Q: What does rev-vdW-DF2 give for Sn$_3$O$_4$ (space group P2$_1$/c) (-3% biaxial strain in the (100) plane)?
A: The average volume per atom is 16 Å³/atom.

Q: What does HSE12s give for Sr$_2$CdGeN (space group P2$_1$/m)?
A: The average volume per atom is 25 Å³/atom.

Task: estimate the PET-MAD-S 1.6 (machine-learned potential) result for ZrIr$_6$Al (space group P4/mmm) (-2% uniaxial strain along [001]).
Answer: average volume per atom 15 Å³/atom

Task: estimate the PET-MAD-S 1.6 (machine-learned potential) result for SrPdCu$_4$ (space group P$\bar{6}$m2) (-0.75% biaxial strain in the (0001) plane).
Answer: average volume per atom 16 Å³/atom